First-principles data

Q: What does transition-state theory on optB88-vdW//r2SCAN+rVV10 (no better than guessing on published processes) give for the initial uptake of GeH4 with no inhibitor on bare Si(100), with buckled dimers (p(2×2)) versus methylated amorphous SiO2 (a model of SiOCH), with 2.8 Si-CH3 and 1.4 OH per nm² (precursor at 10 Pa) (remark: r2SCAN+rVV10 missed its lab check on sticking probabilities; first steps on ideal surfaces, not a film's selectivity; one patch of a glass that a learned potential made; the slab may have a lower form; this approach missed its lab check on selectivity; uptake on bare Si may be too low)?
A: The log10 of the uptake rate on bare Si over that on SiOCH (400 °C) is 11.9, the log10 of the uptake rate on bare Si over that on SiOCH (500 °C) is 10.3 and the log10 of the uptake rate on bare Si over that on SiOCH (600 °C) is 8.5.